Relaxed structures from a DFT study of interstitial Ag at the 90° Shockley partial in Ge (Fd-3m)

They can include metastable forms and reference structures, such as a clean host or a free molecule. Learned potentials proposed many of the starting structures, and made any amorphous part.

The defect in the dipole's cell (AgGe576, charge +1), relaxed in r2SCAN:
577
Lattice="19.6782 -19.7375 0.0104 21.9969 19.7375 -0.0297 0 0 16.0607" pbc="T T T"
Ge 20.512 -16.854 0.019
Ge 22.792 -16.016 0.016
Ge 15.74 -13.558 0.015
Ge 22.699 -13.559 0.011
Ge 18.058 -12.733 0.016
Ge 24.977 -12.694 0.008
Ge 11.008 -10.293 0.017
Ge 18.023 -10.266 0.011
Ge 24.948 -10.252 0.004
Ge 20.345 -9.449 0.009
Ge 20.372 -6.988 0.009
Ge 27.268 -6.996 -0.004
Ge 15.731 -6.158 0.003
Ge 22.696 -6.166 0.005
Ge 29.575 -6.195 0.017
Ge 8.613 -6.144 0.009
Ge 8.529 -3.667 -0.002
Ge 15.832 -3.689 0.003
Ge 22.797 -3.704 0.006
Ge 29.61 -3.749 0.031
Ge 3.833 -2.878 0.021
Ge 18.204 -2.879 0.003
Ge 25.128 -2.88 -0.001
Ge 18.518 -0.426 0.01
Ge 1.139 0.417 0.037
Ge 20.851 0.418 -0.009
Ge 35.531 2.834 0.019
Ge 7.675 2.917 -0.004
Ge 21.149 2.87 0.001
Ge 14.358 3.019 0.017
Ge 30.616 3.59 0.039
Ge 23.496 3.702 0
Ge 37.835 3.714 0.002
Ge 16.66 3.764 0.003
Ge 30.649 6.093 0.013
Ge 16.721 6.2 0.005
Ge 23.608 6.164 -0.002
Ge 32.998 6.939 -0.008
Ge 19.026 7.006 -0.002
Ge 25.949 6.975 0.001
Ge 25.982 9.444 -0.003
Ge 12.16 9.454 -0.013
Ge 19.048 9.453 0
Ge 14.46 10.249 0.023
Ge 21.352 10.277 -0.006
Ge 28.316 10.259 0.008
Ge 21.319 12.733 -0.006
Ge 28.291 12.738 -0.005
Ge 16.722 13.502 -0.015
Ge 23.622 13.562 -0.011
Ge 23.528 16.022 -0.01
Ge 18.899 16.83 -0.011
Ge 3.502 -0.414 0.083
Ge 7.952 0.449 0.072
Ge 14.435 12.681 0.058
Ge 31.923 -2.993 0.158
Ge 13.925 0.642 0.275
Ge 32.491 -0.661 0.727
Ge 11.605 0.649 1.305
Ge 34.796 -0.641 1.754
Ge 11.044 3.001 1.841
Ge 12.198 -6.081 1.944
Ge 12.233 -3.576 1.876
Ge 24.327 0.409 1.946
Ge 8.718 7.065 1.938
Ge 17.055 -16.851 2.026
Ge 19.347 -16.012 2.027
Ge 19.239 -13.555 2.02
Ge 26.126 -13.528 2
Ge 14.507 -12.791 2.021
Ge 21.541 -12.73 2.016
Ge 14.503 -10.294 2.012
Ge 21.504 -10.273 2.012
Ge 28.377 -10.251 1.983
Ge 16.842 -9.462 2.021
Ge 30.69 -9.498 2.002
Ge 9.838 -9.434 2.026
Ge 23.807 -9.44 2.013
Ge 30.682 -7.08 2.009
Ge 16.874 -6.982 2.023
Ge 23.832 -6.989 2.011
Ge 9.845 -6.924 2.012
Ge 19.219 -6.17 2.018
Ge 26.142 -6.172 2.004
Ge 5.036 -3.689 2.035
Ge 19.323 -3.703 2.022
Ge 26.23 -3.719 2.006
Ge 35.226 -3.03 2.012
Ge 21.671 -2.876 2.011
Ge 28.542 -2.915 2.044
Ge 7.357 -2.827 2.044
Ge 14.677 -2.816 1.988
Ge 28.797 -0.454 1.966
Ge 21.958 -0.421 1.993
Ge 17.49 0.424 2.04
Ge 39.383 0.423 1.992
Ge 4.268 2.886 2.017
Ge 17.717 2.881 2.016
Ge 24.653 2.861 1.995
Ge 34.171 3.539 2.008
Ge 20.039 3.705 2.011
Ge 27.046 3.651 1.994
Ge 6.512 3.768 1.981
Ge 13.272 3.897 1.998
Ge 27.126 6.131 1.998
Ge 34.161 6.06 1.996
Ge 20.145 6.162 2.006
Ge 13.3 6.302 2.011
Ge 29.488 6.925 2.036
Ge 15.61 7.031 2.014
Ge 22.465 6.993 2.005
Ge 29.507 9.429 2.013
Ge 15.613 9.457 2.025
Ge 22.5 9.454 2.005
Ge 17.905 10.277 2.008
Ge 24.821 10.279 2.002
Ge 17.868 12.721 2.007
Ge 24.797 12.745 2.001
Ge 20.155 13.552 2.001
Ge 27.117 13.58 2.002
Ge 20.057 16.002 1.995
Ge 22.334 16.845 1.994
Ge 22.027 19.307 2.005
Ge 32.971 -6.292 2.103
Ge 15.177 -0.385 2.086
Ge 4.674 0.435 2.09
Ge 31.71 2.766 2.111
Ge 32.96 -3.87 2.163
Ge 7.088 -0.356 2.198
Ge 31.085 0.361 2.415
Ge 11.741 -0.357 3.608
Ge 35.78 0.362 3.829
Ge 11.131 -2.765 3.911
Ge 38.188 -0.44 3.936
Ge 27.659 0.382 3.945
Ge 9.889 3.853 3.862
Ge 9.874 6.276 3.921
Ge 20.519 -16.85 4.033
Ge 22.796 -16.009 4.033
Ge 15.732 -13.579 4.022
Ge 22.693 -13.559 4.024
Ge 18.052 -12.747 4.024
Ge 24.98 -12.729 4.017
Ge 11.007 -10.297 4.028
Ge 18.023 -10.281 4.022
Ge 24.939 -10.286 4.015
Ge 20.345 -9.46 4.02
Ge 27.231 -9.469 3.998
Ge 13.336 -9.426 4.01
Ge 20.375 -6.998 4.019
Ge 27.232 -7.042 4.009
Ge 13.351 -6.921 3.986
Ge 29.541 -6.312 4.012
Ge 22.695 -6.168 4.017
Ge 8.683 -6.055 4.031
Ge 15.713 -6.129 4.028
Ge 29.567 -3.908 4.025
Ge 36.339 -3.778 4.045
Ge 22.796 -3.711 4.013
Ge 15.787 -3.648 4.035
Ge 8.671 -3.534 4.024
Ge 3.802 -2.889 4.032
Ge 18.181 -2.863 4.03
Ge 25.117 -2.886 4.008
Ge 3.481 -0.424 4.039
Ge 25.345 -0.429 3.987
Ge 1.156 0.425 4.013
Ge 20.868 0.417 4.036
Ge 28.16 2.814 4.036
Ge 35.494 2.831 3.982
Ge 14.293 2.908 3.982
Ge 21.162 2.871 4.015
Ge 7.623 3.016 4.015
Ge 16.605 3.711 4.019
Ge 23.511 3.699 4.004
Ge 37.817 3.69 3.991
Ge 16.698 6.164 4.021
Ge 23.62 6.166 4.006
Ge 32.997 6.932 4.011
Ge 19.008 6.981 4.012
Ge 25.965 6.981 4.003
Ge 12.161 7.069 4.015
Ge 19.038 9.432 4.01
Ge 12.153 9.488 4.021
Ge 26.002 9.461 4.004
Ge 14.468 10.237 4.041
Ge 21.34 10.268 4.012
Ge 28.34 10.297 4.011
Ge 21.308 12.725 4.009
Ge 28.339 12.793 4.004
Ge 16.721 13.517 4.025
Ge 23.61 13.551 4.006
Ge 23.506 16.008 4.001
Ge 18.905 16.845 4
Ge 18.497 -0.41 4.088
Ge 14.034 0.446 4.064
Ge 30.602 3.584 4.14
Ge 30.643 6.088 4.077
Ge 14.452 12.657 4.074
Ge 31.797 -3.012 4.175
Ge 8.052 0.628 4.301
Ge 31.227 -0.66 4.698
Ge 10.361 0.639 5.343
Ge 28.917 -0.652 5.749
Ge 34.898 -0.453 5.935
Ge 39.36 0.412 5.941
Ge 10.922 2.981 5.871
Ge 17.024 -16.861 6.033
Ge 19.326 -16.026 6.037
Ge 19.227 -13.566 6.035
Ge 26.124 -13.512 6.039
Ge 14.557 -12.736 6.028
Ge 21.532 -12.742 6.033
Ge 14.529 -10.258 6.014
Ge 21.492 -10.285 6.031
Ge 28.384 -10.262 6
Ge 23.796 -9.46 6.022
Ge 30.684 -9.466 6.037
Ge 9.838 -9.441 6.038
Ge 16.862 -9.444 6.026
Ge 16.89 -6.976 6.023
Ge 23.813 -7.013 6.025
Ge 30.678 -7.046 6.043
Ge 9.844 -6.936 6.035
Ge 19.232 -6.167 6.025
Ge 26.118 -6.209 6.017
Ge 12.192 -6.089 6.01
Ge 26.174 -3.773 6.018
Ge 5.019 -3.712 6.028
Ge 19.339 -3.706 6.024
Ge 12.22 -3.587 5.986
Ge 28.475 -3.028 6.003
Ge 21.686 -2.875 6.022
Ge 35.168 -2.923 6.025
Ge 7.32 -2.824 6.021
Ge 21.981 -0.423 6.035
Ge 24.315 0.423 6.014
Ge 4.274 2.899 6.029
Ge 17.703 2.873 6.029
Ge 24.632 2.875 6.022
Ge 13.232 3.742 5.998
Ge 20.034 3.698 6.02
Ge 27.004 3.687 6.021
Ge 34.315 3.678 6.02
Ge 6.523 3.792 6.043
Ge 13.267 6.187 6.007
Ge 20.142 6.159 6.02
Ge 27.109 6.157 6.021
Ge 34.233 6.153 6.012
Ge 8.733 7.044 5.956
Ge 15.574 6.987 6.03
Ge 22.466 6.982 6.015
Ge 29.461 6.97 6.047
Ge 15.594 9.427 6.046
Ge 22.5 9.444 6.015
Ge 29.497 9.457 6.028
Ge 17.897 10.241 6.019
Ge 24.821 10.265 6.014
Ge 17.873 12.682 6.014
Ge 24.792 12.732 6.01
Ge 20.15 13.552 6.014
Ge 27.109 13.56 6.011
Ge 20.062 16.011 6.009
Ge 22.343 16.85 6.009
Ge 22.046 19.317 5.983
Ge 32.979 -6.277 6.083
Ge 32.954 -3.858 6.13
Ge 14.632 -2.814 6.069
Ge 6.807 -0.386 6.13
Ge 4.505 0.432 6.068
Ge 17.317 0.429 6.096
Ge 31.992 2.813 6.12
Ge 14.891 -0.346 6.204
Ge 32.618 0.402 6.367
Ge 10.23 -0.39 7.621
Ge 27.943 0.343 7.845
Ge 10.852 -2.802 7.917
Ge 36.062 0.426 7.881
Ge 9.891 3.841 7.912
Ge 20.511 -16.854 8.045
Ge 22.791 -16.017 8.045
Ge 15.741 -13.554 8.043
Ge 22.697 -13.56 8.04
Ge 18.06 -12.731 8.044
Ge 24.976 -12.695 8.038
Ge 11.01 -10.292 8.048
Ge 18.024 -10.265 8.04
Ge 24.946 -10.254 8.034
Ge 13.347 -9.451 8.024
Ge 20.346 -9.449 8.038
Ge 27.248 -9.44 8.008
Ge 13.378 -6.963 8.001
Ge 20.373 -6.987 8.039
Ge 27.262 -7.002 8.024
Ge 15.732 -6.158 8.033
Ge 22.697 -6.165 8.034
Ge 29.569 -6.206 8.046
Ge 8.613 -6.144 8.04
Ge 29.595 -3.764 8.047
Ge 36.326 -3.808 8
Ge 8.529 -3.668 8.03
Ge 15.832 -3.689 8.034
Ge 22.799 -3.704 8.035
Ge 18.204 -2.879 8.032
Ge 25.13 -2.881 8.023
Ge 18.517 -0.426 8.04
Ge 25.513 -0.437 7.959
Ge 38.35 -0.44 7.981
Ge 20.85 0.418 8.018
Ge 28.208 2.813 7.986
Ge 7.674 2.917 8.026
Ge 21.149 2.87 8.031
Ge 35.529 2.85 8.032
Ge 14.357 3.02 8.047
Ge 30.617 3.602 8.047
Ge 23.496 3.702 8.029
Ge 37.838 3.719 8.025
Ge 16.66 3.764 8.034
Ge 30.65 6.101 8.036
Ge 16.721 6.2 8.037
Ge 23.608 6.163 8.029
Ge 9.866 6.262 7.966
Ge 33.001 6.94 8.018
Ge 12.164 7.035 8.009
Ge 19.026 7.005 8.029
Ge 25.949 6.975 8.03
Ge 25.983 9.444 8.028
Ge 12.158 9.455 8.016
Ge 19.048 9.452 8.032
Ge 21.352 10.277 8.022
Ge 28.316 10.26 8.04
Ge 21.32 12.733 8.018
Ge 28.291 12.738 8.026
Ge 16.722 13.496 8.011
Ge 23.623 13.562 8.019
Ge 23.529 16.022 8.016
Ge 18.895 16.829 8.014
Ge 3.833 -2.878 8.051
Ge 3.502 -0.414 8.112
Ge 1.139 0.417 8.059
Ge 7.952 0.449 8.103
Ge 14.457 10.253 8.054
Ge 14.431 12.686 8.086
Ge 31.903 -3.011 8.163
Ge 13.924 0.642 8.306
Ge 32.453 -0.661 8.606
Ge 11.605 0.649 9.336
Ge 34.811 -0.671 9.642
Ge 12.233 -3.577 9.906
Ge 11.043 3.001 9.872
Ge 19.24 -13.553 10.049
Ge 26.126 -13.528 10.03
Ge 14.51 -12.788 10.049
Ge 21.542 -12.731 10.046
Ge 14.503 -10.292 10.041
Ge 21.503 -10.274 10.043
Ge 28.376 -10.251 10.013
Ge 30.691 -9.498 10.033
Ge 23.806 -9.443 10.043
Ge 30.68 -7.08 10.039
Ge 23.829 -6.992 10.041
Ge 9.845 -6.926 10.043
Ge 19.22 -6.17 10.048
Ge 26.139 -6.179 10.033
Ge 12.198 -6.082 9.974
Ge 26.221 -3.727 10.035
Ge 35.22 -3.043 10.028
Ge 21.672 -2.876 10.039
Ge 14.677 -2.816 10.018
Ge 28.754 -0.479 9.999
Ge 21.957 -0.422 10.019
Ge 24.328 0.408 9.963
Ge 39.389 0.431 9.999
Ge 4.267 2.886 10.046
Ge 17.717 2.88 10.046
Ge 24.653 2.86 10.023
Ge 34.18 3.535 10.035
Ge 27.047 3.649 10.015
Ge 20.038 3.705 10.041
Ge 6.511 3.768 10.011
Ge 13.272 3.898 10.028
Ge 27.128 6.13 10.025
Ge 34.163 6.061 10.025
Ge 20.145 6.162 10.037
Ge 13.299 6.303 10.041
Ge 15.608 7.033 10.045
Ge 22.465 6.993 10.035
Ge 8.718 7.065 9.968
Ge 29.509 9.426 10.045
Ge 22.5 9.455 10.034
Ge 17.904 10.278 10.039
Ge 24.821 10.279 10.032
Ge 17.867 12.722 10.036
Ge 24.797 12.745 10.031
Ge 20.157 13.545 10.027
Ge 27.117 13.579 10.033
Ge 20.063 15.993 10.012
Ge 22.337 16.844 10.022
Ge 22.032 19.307 10.03
Ge 17.055 -16.843 10.053
Ge 19.35 -16.011 10.054
Ge 16.843 -9.461 10.05
Ge 9.839 -9.436 10.057
Ge 16.874 -6.981 10.053
Ge 32.966 -6.28 10.133
Ge 5.036 -3.689 10.065
Ge 19.323 -3.703 10.051
Ge 28.537 -2.94 10.071
Ge 7.357 -2.827 10.075
Ge 15.176 -0.385 10.116
Ge 4.673 0.435 10.12
Ge 17.489 0.424 10.069
Ge 31.702 2.78 10.123
Ge 29.491 6.92 10.066
Ge 15.611 9.46 10.056
Ge 32.941 -3.852 10.187
Ge 7.087 -0.356 10.228
Ge 31.056 0.367 10.349
Ge 11.741 -0.357 11.639
Ag 33.351 0.061 11.655
Ge 11.131 -2.765 11.941
Ge 35.909 0.405 11.909
Ge 9.889 3.854 11.893
Ge 24.98 -12.731 12.048
Ge 24.937 -10.288 12.046
Ge 27.229 -9.473 12.029
Ge 13.336 -9.427 12.041
Ge 20.375 -6.997 12.05
Ge 27.226 -7.048 12.041
Ge 13.351 -6.922 12.017
Ge 29.537 -6.325 12.046
Ge 22.695 -6.169 12.048
Ge 22.794 -3.712 12.044
Ge 25.116 -2.89 12.038
Ge 38.28 -0.478 11.968
Ge 25.324 -0.432 12.013
Ge 1.154 0.426 12.043
Ge 27.631 0.401 11.963
Ge 14.293 2.908 12.012
Ge 21.162 2.871 12.044
Ge 35.519 2.864 12.025
Ge 7.623 3.017 12.046
Ge 16.605 3.711 12.049
Ge 23.511 3.699 12.032
Ge 37.84 3.714 12.024
Ge 23.621 6.166 12.036
Ge 9.874 6.277 11.952
Ge 32.998 6.925 12.044
Ge 19.008 6.982 12.043
Ge 25.965 6.98 12.031
Ge 12.161 7.071 12.046
Ge 19.037 9.433 12.041
Ge 26.002 9.46 12.034
Ge 21.34 10.267 12.042
Ge 28.341 10.294 12.043
Ge 21.309 12.724 12.039
Ge 28.339 12.791 12.035
Ge 23.611 13.551 12.036
Ge 23.507 16.008 12.03
Ge 18.919 16.808 12.028
Ge 20.518 -16.849 12.063
Ge 22.796 -16.009 12.063
Ge 15.739 -13.56 12.053
Ge 22.693 -13.56 12.055
Ge 18.06 -12.74 12.055
Ge 11.007 -10.302 12.059
Ge 18.026 -10.275 12.053
Ge 20.347 -9.457 12.051
Ge 8.683 -6.056 12.062
Ge 15.713 -6.13 12.058
Ge 29.552 -3.923 12.06
Ge 36.335 -3.769 12.073
Ge 15.787 -3.648 12.066
Ge 8.671 -3.534 12.055
Ge 3.803 -2.888 12.062
Ge 18.181 -2.864 12.06
Ge 3.48 -0.424 12.069
Ge 18.496 -0.411 12.117
Ge 14.034 0.446 12.095
Ge 20.868 0.416 12.064
Ge 28.157 2.824 12.065
Ge 30.645 6.077 12.108
Ge 16.698 6.164 12.05
Ge 12.153 9.49 12.053
Ge 14.467 10.244 12.07
Ge 14.449 12.668 12.105
Ge 16.72 13.523 12.053
Ge 31.78 -3.03 12.226
Ge 30.607 3.567 12.178
Ge 8.051 0.628 12.332
Ge 31.137 -0.704 12.832
Ge 10.361 0.64 13.373
Ge 28.807 -0.643 13.804
Ge 10.922 2.981 13.901
Ge 14.527 -10.26 14.047
Ge 28.386 -10.26 14.032
Ge 26.117 -6.213 14.05
Ge 12.192 -6.09 14.041
Ge 12.22 -3.587 14.016
Ge 28.473 -3.04 14.044
Ge 34.935 -0.443 14.031
Ge 24.307 0.425 14.046
Ge 39.368 0.42 13.995
Ge 13.233 3.742 14.029
Ge 20.035 3.697 14.049
Ge 34.23 6.144 14.048
Ge 13.267 6.187 14.037
Ge 20.142 6.159 14.05
Ge 8.734 7.045 13.988
Ge 22.467 6.982 14.045
Ge 22.5 9.444 14.046
Ge 17.895 10.245 14.049
Ge 24.821 10.264 14.044
Ge 17.871 12.688 14.046
Ge 24.791 12.731 14.04
Ge 20.152 13.546 14.047
Ge 27.109 13.56 14.041
Ge 22.347 16.848 14.04
Ge 22.053 19.316 14.018
Ge 17.027 -16.854 14.069
Ge 19.331 -16.025 14.071
Ge 19.228 -13.564 14.068
Ge 26.125 -13.511 14.07
Ge 14.555 -12.738 14.062
Ge 21.533 -12.742 14.065
Ge 21.492 -10.285 14.062
Ge 23.796 -9.461 14.054
Ge 30.686 -9.464 14.069
Ge 9.837 -9.443 14.068
Ge 16.861 -9.446 14.058
Ge 16.889 -6.977 14.054
Ge 23.811 -7.014 14.057
Ge 30.681 -7.043 14.078
Ge 9.844 -6.937 14.065
Ge 32.982 -6.271 14.121
Ge 19.231 -6.168 14.056
Ge 26.166 -3.776 14.053
Ge 5.018 -3.712 14.059
Ge 19.338 -3.706 14.055
Ge 21.684 -2.876 14.054
Ge 35.178 -2.917 14.062
Ge 7.319 -2.823 14.05
Ge 14.632 -2.815 14.099
Ge 21.975 -0.423 14.065
Ge 4.504 0.433 14.099
Ge 17.318 0.429 14.127
Ge 4.274 2.9 14.06
Ge 17.704 2.873 14.059
Ge 24.629 2.876 14.052
Ge 27 3.689 14.053
Ge 34.314 3.665 14.069
Ge 6.523 3.792 14.074
Ge 27.108 6.158 14.051
Ge 15.574 6.988 14.058
Ge 29.464 6.961 14.081
Ge 15.594 9.428 14.074
Ge 29.498 9.451 14.058
Ge 20.069 16.002 14.052
Ge 32.962 -3.848 14.178
Ge 6.806 -0.385 14.16
Ge 14.893 -0.347 14.234
Ge 31.988 2.793 14.173
Ge 32.592 0.375 14.515
Ge 10.23 -0.39 15.651
Ge 10.852 -2.802 15.947
Ge 27.91 0.36 15.914
Ge 9.891 3.84 15.943
Ge 27.25 -9.436 16.04
Ge 13.377 -6.964 16.032
Ge 36.328 -3.801 16.044
Ge 25.494 -0.435 15.995
Ge 38.351 -0.439 16.029
Ge 36.053 0.399 16.014
Ge 28.201 2.823 16.02
Ge 9.866 6.262 15.997
Ge 12.165 7.034 16.04
Ge 13.345 -9.452 16.056
